Calculations on gaseous RhCp(CNMe)⁺ (cation of: (cyclopentadienyl)(methyl isocyanide)rhodium) with ωB97M-V//ωB97X-D3(BJ) yield a ground-state spin multiplicity of 2.

With ωB97M-V//ωB97X-D3(BJ), we obtain for gaseous OsO2 (name: osmium dioxide) a ground-state spin multiplicity of 3.

Calculations on gaseous WOCl⁻ (anion of: chlorooxotungsten) with ωB97M-V//ωB97X-D3(BJ) (remark: a ground state's spin is unsure) yield a ground-state spin multiplicity of 3.

Calculations on gaseous V(NMe2)⁺ (cation of: (dimethylamido)vanadium) with ωB97M-V//ωB97X-D3(BJ) yield a ground-state spin multiplicity of 4.

With ωB97M-V//ωB97X-D3(BJ), we obtain for gaseous Cu(NH2)(acac)⁻ (anion of: (acetylacetonato)(amido)copper) a ground-state spin multiplicity of 1.

With ωB97M-V//PBE0-D3(BJ), we obtain for gaseous [Re(CO)5]2 a ground-state spin multiplicity of 1.

Calculations on gaseous GaF(NH2)⁺ (cation of: amidofluorogallium) with ωB97M-V//ωB97X-D3(BJ) yield a ground-state spin multiplicity of 1.

With ωB97M-V//PBE0-D3(BJ), we obtain for gaseous Co(dmp)2 (dmp: 3-dimethylaminopropyl) (remark: a ground state's spin is unsure) a ground-state spin multiplicity of 2.